Calculated properties

* In4Ga2TeSe5 (P3m1): rev-vdW-DF2 computed energy gap between occupied and unoccupied states 0.052 eV
* ErAgW₂O₈ (C2/m): MS1 computed energy gap between occupied and unoccupied states 1.889 eV
* Cd₃Sn₃WO₁₂ (R3), neutral Cd vacancy defect (Vac(Cd)), 38 atoms per supercell: PBEsol computed energy gap between occupied and unoccupied states 0.000 eV
* Ga₇P₆Sb (R3m), neutral Sb-on-Ga antisite (Sb(Ga)) (site 4 of 7), 42 atoms per supercell: TM computed energy gap between occupied and unoccupied states 0.046 eV
* Zn3S2Se (P3m1), Bi substituting for Se, 1 in 4: HSE06 computed energy gap between occupied and unoccupied states 0.000 eV
* Cu₃Nb₂O₈ (P1̄), Lu-on-Nb substitution (Lu(Nb)), 1 in every 4 substituted: HSE06 (remark: not the ground state) computed energy gap between occupied and unoccupied states 1.911 eV, total spin moment per cell 4 μ_B, highest spin moment of any atom 0.760 μ_B
* orthorhombic PdSe2 (Pbca): MS1 computed energy gap between occupied and unoccupied states 0.000 eV
* Cd₂Hg₂S₃Te (Pm), neutral Te-on-S antisite (Te(S)) (site 2 of 3), 32 atoms per supercell: SCAN (remark: doubtful: the k-points may have missed a band edge, or a crossing of bands) computed energy gap between occupied and unoccupied states 0.080 eV
* calcium indium oxide (Cmcm), neutral O vacancy defect (Vac(O)) (next to 2 Ca and 3 In), 28 atoms per supercell: DD-RSH-CAM computed energy gap between occupied and unoccupied states 2.267 eV
* HfSe (I41md), I substituting for Se, 1 in 18: HSE06 computed energy gap between occupied and unoccupied states 0.000 eV
* HfSn₂S₃Se₃, Pb-on-Sn substitution (Pb(Sn)) (next to 4 S and 2 Se) in a sheet, 16.7% Pb substitution: PBEsol computed energy gap between occupied and unoccupied states 0.193 eV
* ferroelectric lithium metatantalate (R3c), Co-on-Li substitution (Co(Li)), 1 in every 8 substituted: HSE06 computed energy gap between occupied and unoccupied states 1.816 eV, total spin moment per cell 2 μ_B, highest spin moment of any atom 2.057 μ_B